Calculated properties

When pyrochlore Nd2Sn2O7 is calculated with DFT (r2SCAN), the ν of the strongest IR band is 356 cm^-1, the absolute infrared intensity of the most intense band is 5006 km/mol, the total integrated IR intensity is 8777 km/mol and the highest longitudinal-optic (LO) polar mode frequency is 667 cm^-1.
We ran DFT (r2SCAN) on Pb6(BAs4O16)(AsO4) (#81) and found that its ν of the strongest IR band is 771 cm^-1, its absolute infrared intensity of the most intense band is 4211 km/mol, its total integrated IR intensity is 23710 km/mol and its highest longitudinal-optic (LO) polar mode frequency is 1009 cm^-1.
We ran DFT (r2SCAN) on Ca2P2S6 (#14) and found that its ν of the strongest IR band is 579 cm^-1, its absolute infrared intensity of the most intense band is 684 km/mol, its total integrated IR intensity is 3296 km/mol and its highest longitudinal-optic (LO) polar mode frequency is 625 cm^-1.
When Cs2TiGe3O9 (#176) is calculated with DFT (r2SCAN), the ν of the strongest IR band is 746 cm^-1, the absolute infrared intensity of the most intense band is 3811 km/mol, the total integrated IR intensity is 14327 km/mol and the highest longitudinal-optic (LO) polar mode frequency is 891 cm^-1.
We ran r2SCAN+rVV10 and r2SCAN on sodium praseodymium telluride (NaPrTe2) (#227) and found that its ν of the strongest IR band is 126 cm^-1, its absolute infrared intensity of the most intense band is 375 km/mol, its total integrated IR intensity is 899 km/mol and its highest longitudinal-optic (LO) polar mode frequency is 177 cm^-1.
When thallium copper hafnium selenide (TlCuHfSe3) (#63) is calculated with DFT (r2SCAN), the ν of the strongest IR band is 94 cm^-1, the absolute infrared intensity of the most intense band is 695 km/mol, the total integrated IR intensity is 1816 km/mol and the highest longitudinal-optic (LO) polar mode frequency is 220 cm^-1.
We ran r2SCAN+U and HSE06 on mozartite CaMnSiO4(OH) and found that its ν of the strongest IR band is 2477 cm^-1, its absolute infrared intensity of the most intense band is 4139 km/mol, its total integrated IR intensity is 11343 km/mol and its highest longitudinal-optic (LO) polar mode frequency is 2620 cm^-1.
We ran r2SCAN+rVV10 and r2SCAN on Ca3Bi2 (P-3m1) and found that its ν of the strongest IR band is 130 cm^-1, its absolute infrared intensity of the most intense band is 458 km/mol, its total integrated IR intensity is 1150 km/mol and its highest longitudinal-optic (LO) polar mode frequency is 196 cm^-1.